DFT results

Gd2Ti2O7 (space group Cmc21, No. 36) | r2SCAN | depth of the opposite-spin VBM below the overall VBM: 0.18 eV | energy separation between the spin-up and spin-down conduction band minima: 0.03 eV